At the MACE-MPA-0 (machine-learned potential) level, CaTiN$_{2}$O$_{8}$ (P$\bar{3}$, #147) shows a ΔE$_{f}$ of -1.31 eV per atom.
At the LAK level, Na$_{2}$CdGeS$_{4}$ (Pmn2$_{1}$, #31) (remark: doubtful: it includes the strain energy of another functional's geometry) shows a ΔE$_{f}$ of -1.01 eV per atom.
At the r²SCAN+SOC level, W2MoSi2 (P4/mbm) shows a ΔE$_{f}$ of -0.04 eV per atom.
According to RPA@r²SCAN, Al$_{2}$MoO$_{6}$ (P$\bar{3}$1m, #162) has a ΔE$_{f}$ of -2.64 eV per atom.
At the r2SCAN level, Sc$_{2}$Ni$_{2}$Se$_{7}$ (Fd$\bar{3}$m, #227) shows a ΔE$_{f}$ of -0.92 eV per atom.
At the PET-MAD-S 1.6 (machine-learned potential) level, Nb$_{4}$Pd$_{3}$ (P6/mmm, #191) shows a ΔE$_{f}$ of -0.22 eV per atom.
According to PET-OMat-S (machine-learned potential), Cu$_{4}$BeZnGe$_{2}$Se$_{6}$Te$_{2}$ (Pm, #6) has a ΔE$_{f}$ of -0.30 eV per atom.
According to LDA, PbCdZnSe$_{3}$ (P3m1, #156) (remark: doubtful: it includes the strain energy of another functional's geometry) has a ΔE$_{f}$ of -0.40 eV per atom.
According to RPA@r²SCAN, NiPbF$_{6}$ (R$\bar{3}$, #148) has a ΔE$_{f}$ of -1.98 eV per atom.
According to HSE06, Tl$_{4}$CdHgSi$_{2}$Se$_{8}$ (P$\bar{4}$2m, #111) (remark: doubtful: it includes the strain energy of another functional's geometry) has a ΔE$_{f}$ of -0.53 eV per atom.
At the AM05 level, ordered Ta$_{0.5}$Nb$_{0.5}$S$_{4}$ (P422, #89) shows a ΔE$_{f}$ of -0.55 eV per atom.
According to r2SCAN, CsGeBiCl$_{6}$ (P312, #149) has a ΔE$_{f}$ of -1.33 eV per atom.